| compound | symmetry | system | theory | d_min(Ir–Ir) [Å] | closest Ir···Ta contact [Å] | d_min(Ta–Ta) [Å] |
|---|---|---|---|---|---|---|
| Ta | Im-3m | randomly placed Ir atoms on Ta sites, 12.0 per 100 lattice sites | PBEsol | 2.84 | 2.67 | 2.70 |